At the r2SCAN+rVV10 level, an interstitial C atom in 1T-HfS2 shows a shortest C–S separation, defect charge +4 of 1.71 angstrom, a shortest C–S separation, defect charge +2 of 1.54 angstrom, a shortest C–S separation, defect charge +1 of 1.59 angstrom, a shortest C–S separation, defect charge -1 of 1.66 angstrom and a shortest C–S separation, defect charge -2 of 1.69 angstrom.